DFT results

Task: estimate the r²SCAN + spin-orbit coupling result for CrMn2Rh in P4/mmm, #123.
Answer: magnetocrystalline anisotropy constant -0.87 MJ/m³ and E_MAE -0.10 meV per magnetic atom